formula & symmetry & case & method & remark & result \\
\hline
GaAs (gallium arsenide) & F4̄3m & ordered alloy formed by replacing 1 out of every 8 Ga atoms with Cd, neutral Ga₇CdAs₈ supercell, space group F4̄3m, uniaxial tension along [111], all other stress components relaxed & GGA-PBEsol & not checked against measurements; earlier instabilities weren't tested & theoretical tensile strength, taken at the first true-stress peak 11.6 GPa; critical engineering strain εc at peak tensile stress 16.2 %; ideal tensile strength change (σ_alloy − σ_host)/σ_host -9.6 % \\
perovskite BaTiO3 with 1 Ti for Ba and 1 Ba vacancy in 8 formula units & - & lowest arrangement found, stress-free, space group Pm & r²SCAN+rVV10 & not checked against measurements & Ti effective coordination number 4.7; maximum titanium offset with respect to its site in the ideal structure 1.28 angstrom; maximum oxygen offset with respect to its site in the ideal structure 0.60 angstrom \\
Cu (111), bare & - & reaction HfCp(NMe2)3 → Hf(C5H5)(NMe2)2* + NMe2* (HfCp(NMe2)3 = (cyclopentadienyl)tris(dimethylamido)hafnium) at a full inhibitor layer of methanesulfonic acid (bound by MeSO3H → CH3SO3* + ½ H2; 5.4 per nm²), less one molecule per cell,, supercell area of 1.48 nm² & rev-vdW-DF2//r²SCAN+rVV10 & not checked against measurements; an unconfirmed saddle; the inhibitors move aside, over an unknown barrier; the reference layer relaxed to a lower form & energy of the transition state with respect to the separated reactants 1.14 eV; barrier height measured from the adsorbed state 1.86 eV; change in transition-state energy on inhibition, inhibited minus uninhibited, most favourable site on each surface 1.33 eV \\
(110) surface of molybdenum with a 2×1 superstructure of oxygen in threefold hollows at half-monolayer coverage & - & B atom (bonded to 4 H and B; 2.5 Å above the adsorbate-free surface's top heavy atom) of intact adsorbed B2H6, θ = 0.89 nm⁻² & RPBE ΔSCF on r²SCAN+rVV10 geometries & not checked against measurements; at best metastable, as a reacted form is lower & B 1s core-level shift relative to B bonded to 4 H and one B in gas-phase B₂H₆ after adding the work function of the adsorbate-free surface -2.08 eV \\
fluorinated α-Al₂O₃ (0001) surface with an F coverage of 10.2 nm⁻² & - & reaction Al* + 3 F* + 2 Sn(acac)2(g) → Al vacancy + AlF(acac)2(g) + 2 SnF(acac)(g) at a top Al atom (originally bonded to 3 F and 3 O), for a reconstructed variant of the surface, lateral cell area 1.37 nm² & RPBE//r²SCAN+rVV10 & r2SCAN+rVV10 missed its lab check on which materials etch; the starting site has a lower form; the surface has many rebuilt forms, and lower ones may exist & overall energy of reaction per atom etched 1.20 eV \\
amorphous Si₃N₄ film surface with NH₂ and NH site densities of 4.3 and 4.3 nm⁻², respectively & - & reaction C5H9O2* + H* → C4H10 + CO2* at a full inhibitor layer of pivalic acid (bound by tBuCOOH + NH2* → C5H9O2* + NH3; 3.4 per nm²), supercell area of 1.16 nm² & optB88-vdW//r²SCAN+rVV10 & r2SCAN+rVV10 missed its lab check on layers' densities and losses; a higher saddle may lie on the way; an unconfirmed saddle; its edge-sharing tetrahedra may be unusually reactive; one patch of a glass that a learned potential made; the product isn't quite the equation's; the saddle may be that of another motion; the slab has a lower form & activation energy (E_act) 4.24 eV \\
freestanding (101̄0)-oriented film of wurtzite ZnO (P63mc, 6 cation layers thick) & - & 2×1 cell, with 1 × (O replaced by 2 Cl) on each face per 34 Å² cell & one-shot HSE06 on r²SCAN+rVV10 orbitals and geometries & not checked against measurements; the k-mesh can miss a band edge & E_vac − E_VBM averaged over both surfaces 8.12 eV; electron affinity referenced to the mean vacuum level of the two surfaces 5.34 eV; theoretical energy gap (counting any surface states) 2.8 eV \\
LuRuB₄ (lutetium ruthenium boride) & Pbam & r2SCAN-relaxed structure, c < a < b & r²SCAN+SOC & - & specific Sharvin conductance, (111) plane 0.245 ×10¹⁵ S/m² \\
polar Pca2₁ phase of HfO₂ with 12.5 cat.% La and 6.25 cat.% Mo & - & relaxed lattice parameters and positions (zero stress), one Hf₂₆La₄Mo₂O₆₄ SQS, no configurational averaging & LDA & not checked against measurements & theoretical energy gap (counting any defect levels) 1.8 eV \\
gas-phase dissociative ionization e⁻ + AlMe2(OH) → AlMe2⁺ + OH + 2 e⁻ & - & - & CCSD(T)//ωB97X-D3(BJ) & not checked against measurements & thermochemical threshold at 0 K 11.83 eV \\
Ge adatom on free-standing monolayer 2H-MoS₂ & - & - & HSE06 & such sites, shapes and spins missed their lab check & spin magnetic moment per supercell, charge state +2 0.0 Bohr magnetons; d(Ge–S) to the nearest neighbour at q = +2 2.43 angstrom; out-of-plane height of Ge above the monolayer's outer atomic plane in the +2 charge state 1.53 angstrom; Bader (QTAIM) charge of the Ge atom, q = +2 1.07 e; spin magnetic moment per supercell, charge state +1 1 Bohr magnetons; d(Ge–S) to the nearest neighbour at q = +1 2.45 angstrom \\
amorphous SiO₂ with 4.1 OH/nm² & - & reaction O-H* + MoCl5 → O-MoCl4* + HCl at a full inhibitor layer of trimethoxy(propyl)silane (bound by Si(nPr)(OMe)3 + H* → SiC5H13O2* + CH4O; 2.8 per nm²), supercell area of 1.45 nm² & HSE06-D3(BJ)//r²SCAN+rVV10 & not checked against measurements; one patch of a glass that a learned potential made; the slab has a lower form & reaction energy from the separated reactants to the separated products 1.46 eV \\
SiHF₃* ⟶ SiHF₂* + F* at the Si-terminated (011) facet of RhSi (MnP structure type, lattice constants b < a < c) & - & - & harmonic transition-state theory on rev-vdW-DF2 & this method missed its lab check on barriers; only an estimate, as no saddle converged & log10 k_fwd (s⁻¹) at 200 °C 12.6; log10 k_fwd (s⁻¹) at 300 °C 12.3; log10 k_fwd (s⁻¹) at 400 °C 12.2; log10 kb (s⁻¹ per site, unit coverages) at 300 °C 4.0; log10 of the reaction probability per gas-surface collision at 300 °C -0.9 \\
monoclinic (P21/c) ZrO2 with La on 6.25% of the cation sites, Gd on 6.25% of the cation sites and compensating vacancies on 3.12% of the O sites & - & stress-free, one quasi-random Zr28La2Gd2O62 cell & r²SCAN & not checked against measurements & short lattice constant of the pseudocubic cell 5.204 angstrom; intermediate edge length of the pseudocubic cell 5.267 angstrom; length of the longest pseudocubic cell edge 5.351 angstrom \\
gaseous SiMe3 & - & - & ωB97M-V//PBE0-D3(BJ) & - & ground-state spin multiplicity, M = 2S + 1 2 \\
amorphous Ga2O3 & - & Ga atom (bonded to 4 O; to 5 O without the defect; 3.95 Å from the defect) at an O vacancy (charge 0; the missing O was bonded to 3 Ga; nearest metals Ga at 1.7 Å, Ga at 1.9 Å, Ga at 3.1 Å, Ga at 3.2 Å and Ga at 3.7 Å) & r²SCAN & not checked against measurements; a learned potential made the glass; includes a lasting rearrangement of the glass; with the core hole its sign may differ & Ga 1s binding energy shift without final-state effects, relative to the Ga average in the defect-free film 0.19 eV; Ga 1s BE shift (initial state only, same atom, defective minus pristine) -0.11 eV \\